Computed values

When C_O + H near the interface of amorphous Al$_{2}$O$_{3}$ on amorphous InGaZnO$_{4}$ (d$_{int}$ = 0.1 Å (in a-InGaZnO$_{4}$, from interface #2)) is calculated with HSE06 hybrid DFT (remark: one site in one model; the glass itself may hold the carrier; the passivant doesn't stay bonded at the defect; the defect moves or rebonds away from this site; includes a wider rearrangement of the stack; an unsure charge correction; its depth differs with its charge; this method missed its lab check), the (+7/+3) charge transition level above the a-InGaZnO$_{4}$ VBM is 2.54 eV.